DFT results

* Ti7Ta8VC16 in P-1: r2SCAN meta-GGA compression modulus 293 GPa
* Ti2Ni2In in P42/mnm: r2SCAN meta-GGA compression modulus 151 GPa
* YZrPb in P4/nmm: r2SCAN meta-GGA compression modulus 75 GPa
* ScV3O9 in P21: r2SCAN+rVV10 compression modulus 135 GPa
* SmTiO3Cl in C2/m: r2SCAN meta-GGA compression modulus 96 GPa
* CaCu in Cmcm: r2SCAN meta-GGA compression modulus 40 GPa
* ScTiN2 in C2/m: r2SCAN meta-GGA compression modulus 250 GPa
* BaAl2Te2Se2 in Cccm: r2SCAN+rVV10 compression modulus 28 GPa
* ZnGeTeO6 in P42nm: r2SCAN+rVV10 compression modulus 212 GPa
* ScRe2O6 in P21/c: r2SCAN+rVV10 compression modulus 254 GPa
* GdPd5 in Cmmm: r2SCAN meta-GGA compression modulus 147 GPa
* Mn4Fe3Al in Immm: r2SCAN meta-GGA compression modulus 112 GPa
* In36TcTe18Se17 in P3m1: r2SCAN+rVV10 compression modulus 29 GPa
* MgCu2 in Fd-3m: r2SCAN meta-GGA compression modulus 104 GPa [lab value: bulk modulus 88.8 GPa (single crystal, 200 K, adiabatic, from single-crystal elastic constants)]
* Zr7N8 in P-1: DFT (PBEsol) compression modulus 239 GPa
* BaGeTeO6 in P-6c2: r2SCAN+rVV10 compression modulus 110 GPa